Simulation summary

Calculations on a Zn atom (with a share of the trapped electrons; neighbours O at 1.88, 1.97 and 2.13 Å; nearest metal In at 2.50 Å; 1.91 Å from the defect) at an O vacancy with one H 3.4 Å away (charge -1; as H on metal; the missing O was bonded to 4 Zn; the metals nearest to the vacant site are In at 1.8 Å, Zn at 1.9 Å, Zn at 1.9 Å, Zn at 2.7 Å and Zn at 3.1 Å) in indium zinc oxide (amorphous, 1 In per 3 Zn) with HSE06 on r²SCAN geometries (remark: such values missed their lab check; a learned potential made the glass; it may ionize in a larger cell; metals trap two of the electrons, and in HSE06 such forms are almost never as stable as charge +1) yield a ⁶⁷Zn quadrupolar coupling constant C_Q of 26.2 MHz and an EFG tensor asymmetry of 0.81. Calculations on a Zn atom (bonded to 4 O; to 5 O without the defect; 2.35 Å from the defect) at an O vacancy (charge 0; the missing O was bonded to 4 Zn; nearest metals Zn at 1.6 Å, Zn at 1.7 Å, Zn at 1.9 Å, Zn at 2.4 Å and Zn at 3.1 Å) in gallium zinc oxide (amorphous, 1 Ga per 5 Zn) with r2SCAN (remark: such values missed their lab check; a learned potential made the glass) yield a ⁶⁷Zn quadrupolar coupling constant C_Q of 18.5 MHz and an EFG tensor asymmetry of 0.13. With r2SCAN, we obtain for a Zn atom (bonded to 3 O and 1 H; to 4 O without the defect; 1.74 Å from the defect) at an O vacancy holding two H (charge 0; as two H on metals; the missing O was bonded to 4 Zn; nearest metals Zn at 1.8 Å, Zn at 2.1 Å, Zn at 2.4 Å, Zn at 2.8 Å and Ga at 3.4 Å) in amorphous indium gallium zinc oxide with an atomic ratio of In:Ga:Zn = 1:3:6 (remark: such values missed their lab check; a learned potential made the glass) a ⁶⁷Zn quadrupolar coupling constant C_Q of 24.5 MHz and an EFG tensor asymmetry of 0.68. Calculations on a Zn atom (bonded to 4 O; 3.29 Å from the defect) at an O vacancy (charge 0; the missing O was bonded to 3 In; nearest metals In at 2.0 Å, In at 2.3 Å, In at 2.6 Å, Zn at 3.2 Å and Zn at 3.3 Å) in indium zinc oxide (amorphous, 1 In per 1 Zn) with HSE06 on r²SCAN geometries (remark: such values missed their lab check; a learned potential made the glass; it may ionize in a larger cell; the sign means little, as η is near 1) yield a ⁶⁷Zn quadrupolar coupling constant C_Q of -27.9 MHz. Calculations on a Zn atom (bonded to 4 O; 2.95 Å from the defect) at interstitial H (charge -1; as H on metal; nearest metals Zn at 1.8 Å, In at 2.0 Å, In at 2.1 Å, Zn at 2.9 Å and Zn at 2.9 Å) in indium zinc oxide (amorphous, 1 In per 2 Zn) with LAK on r²SCAN geometries (remark: such values missed their lab check; a learned potential made the glass; usually not the lowest form at this charge; includes a lasting rearrangement of the glass; the sign means little, as η is near 1) yield a ⁶⁷Zn quadrupolar coupling constant C_Q of 25.9 MHz. With r2SCAN, we obtain for a Zn atom (bonded to 4 O; 2.70 Å from the defect) at interstitial H (charge -1; as H on metal; nearest metals Zn at 1.6 Å, Zn at 1.6 Å, Zn at 2.6 Å, Zn at 2.7 Å and Zn at 2.9 Å) in indium zinc oxide (amorphous, 1 In per 5 Zn) (remark: such values missed their lab check; a learned potential made the glass; the structure isn't a minimum in HSE06; usually not the lowest form at this charge; includes a lasting rearrangement of the glass) a ⁶⁷Zn quadrupolar coupling constant C_Q of 10.4 MHz and an EFG tensor asymmetry of 0.37. Calculations on a Zn atom (with a share of the trapped electrons; neighbours O at 1.92, 2.03 and 2.11 Å; nearest metal In at 2.49 Å; 4.28 Å from the defect) at interstitial H (charge -1; as a hydroxyl; nearest metals In at 2.3 Å, In at 2.5 Å, Zn at 2.5 Å, Zn at 2.6 Å and Zn at 2.7 Å) in amorphous In-Ga-Zn oxide (In:Ga:Zn = 2:1:3) with r2SCAN (remark: such values missed their lab check; a learned potential made the glass; metals trap two of the electrons, and in HSE06 such forms are almost never as stable as charge +1) yield a ⁶⁷Zn quadrupolar coupling constant C_Q of -25.6 MHz and an EFG tensor asymmetry of 0.44. With r2SCAN, we obtain for a Zn atom (bonded to 4 O at 1.94 to 1.98 Å) in indium zinc oxide (amorphous, 2 In per 1 Zn) (quenched sample no. 3, free of defects) (remark: such values missed their lab check; a learned potential made the glass) a ⁶⁷Zn quadrupolar coupling constant C_Q of 18.2 MHz and an EFG tensor asymmetry of 0.78. Calculations on a Zn atom (bonded to 4 O; 3.15 Å from the defect) at interstitial H (charge -1; as H on metal; nearest metals Zn at 1.6 Å, Zn at 1.7 Å, Zn at 2.9 Å, Zn at 3.1 Å and Ga at 3.2 Å) in gallium zinc oxide (amorphous, 1 Ga per 2 Zn) with HSE06 on r²SCAN geometries (remark: such values missed their lab check; a learned potential made the glass; usually not the lowest form at this charge; the sign means little, as η is near 1) yield a ⁶⁷Zn quadrupolar coupling constant C_Q of -16.2 MHz. With r2SCAN, we obtain for a Zn atom (neighbours O at 1.86, 1.92, 2.05 and 2.28 Å; nearest metal Ga at 2.73 Å; 1.53 Å from the defect) at an O vacancy (charge +2; the missing O was bonded to 2 Ga and 1 Zn; nearest metals Zn at 1.5 Å, Ga at 2.1 Å, Ga at 2.9 Å, Zn at 3.1 Å and Ga at 3.3 Å) in gallium zinc oxide (amorphous, 1 Ga per 1 Zn) (remark: such values missed their lab check; a learned potential made the glass; includes a lasting rearrangement of the glass; the sign means little, as η is near 1) a ⁶⁷Zn quadrupolar coupling constant C_Q of 34.6 MHz and an EFG tensor asymmetry of 0.90. Calculations on a Zn atom (bonded to 4 O; 2.86 Å from the defect) at an O vacancy (charge +2; the missing O was bonded to 2 Ga and 1 Zn; nearest metals Zn at 2.1 Å, Ga at 2.4 Å, Zn at 2.9 Å, Ga at 2.9 Å and In at 3.1 Å) in glassy InGaZnO4 with LAK on r²SCAN geometries (remark: such values missed their lab check; a learned potential made the glass) yield a ⁶⁷Zn quadrupolar coupling constant C_Q of -15.1 MHz. Calculations on a Zn atom (bonded to 4 O; 3.94 Å from the defect) at an O vacancy (charge +2; the missing O was bonded to 2 Ga and 1 Zn; nearest metals Zn at 1.9 Å, Ga at 2.5 Å, Ga at 2.8 Å, Ga at 2.8 Å and Ga at 3.2 Å) in gallium zinc oxide (amorphous, 2 Ga per 1 Zn) with HSE06 on r²SCAN geometries (remark: such values missed their lab check; a learned potential made the glass) yield a ⁶⁷Zn quadrupolar coupling constant C_Q of 50.9 MHz.